Task: estimate the r²SCAN+rVV10 result for rhombohedral ordered NaHg0.5Cd0.5Br3 (space group R3).
Answer: hole effective mass in the ab plane 2.4 mₑ and hole effective mass along the c axis 1.7 mₑ